DFT results

Compound; Case; Functional; Remark; Energy of mixing from WSSe and MoSSe as such sheets [meV/atom]
MoS4Se4W3; 2D form; DFT-PBEsol; doubtful: the cell and its end members may not have kept one structure; -1.493
MoS2Se2W; 2D form; DFT-PBE; doubtful: it includes the strain energy of another functional's geometry; -2.254